First-principles data

Cd7S3Te4 in R3m, #160
functional: r²SCAN
mean atomic volume: 30.8 Å³ per atom

Pd4RuFe3Sc8 in I4/mmm, #139
functional: PET-MAD-S 1.6 (machine-learned potential)
mean atomic volume: 16.4 Å³ per atom